{"compound": "monoclinic titania (TiO₂)", "space_group": "C2/m, No. 12", "system": "(11-1)-oriented surface", "method": "r2SCAN", "surface energy [J/m2]": 0.96, "measured": "TiO2 (rutile, P42/mnm): mean surface energy 2.2 J/m² (calorimetry)"}
{"compound": "CaSi4O9", "space_group": "P-1", "system": "(100) surface", "method": "r2SCAN", "surface energy [J/m2]": 0.65}
{"compound": "ZnNiSi2O6", "space_group": "C2/c", "system": "(010) surface", "method": "r²SCAN+U", "surface energy [J/m2]": 0.96}
{"compound": "GaSe2", "space_group": "P-1", "system": "(010) surface", "method": "r²SCAN+rVV10", "surface energy [J/m2]": 0.15}
{"compound": "monoclinic Zn₂Be₃Si₅N₁₀(110) surface", "space_group": "Pc, No. 7", "method": "r2SCAN", "remark": "may be polar", "surface energy [J/m2]": 2.37}
{"compound": "cubic ordered Mg₀.₇₅Zn₀.₂₅S(110) surface", "space_group": "P-43m, No. 215", "method": "r2SCAN", "surface energy [J/m2]": 0.64}
{"compound": "orthorhombic boric oxide (B₂O₃)", "space_group": "Pbcn, No. 60", "system": "(100)-oriented surface", "method": "r2SCAN", "surface energy [J/m2]": 0.76, "measured": "B2O3 (phase not stated): mean surface energy 0.096 J/m² (solid)"}
{"compound": "Mg5Sn3P6Te2", "space_group": "I-43m", "system": "(321) surface", "method": "r²SCAN+rVV10", "remark": "perhaps lowered by a distortion", "surface energy [J/m2]": 0.92}